First-principles data

| Crystal | Space group | Functional | net spin moment [Bohr magnetons per atom] |
|---|---|---|---|
| rhombohedral Fe2SiO4 | R-3, #148 | r²SCAN+U | 0.00 |
| cubic CoF2 | Pa-3, #205 | r²SCAN+U | 0.00 |
| monoclinic Ca2AlMoO6 | P2_1/c, #14 | r²SCAN+U | 0.10 |
| YWO4 | C2 | r²SCAN+U | 0.00 |